ZnPbP2 in I-42d; PET-MAD-S 1.6 (machine-learned potential); enthalpy of formation: -0.09 eV/atom
Al4SbBi3 in P-43m; r²SCAN; wavenumber of the lowest-lying optical phonon at the Brillouin zone centre (negative if imaginary): 47.54 cm^-1
FeNi3 in P4/mmm, same cell size and shape as FePt3; PBEsol+DMFT; long-time d-shell moment in the paramagnet (maximum over sites): 2.883 μ_B; largest instantaneous d-shell magnetic moment: 2.987 μ_B
VMo in Pm-3m; r²SCAN; average volume per atom: 14.3 Å^3/atom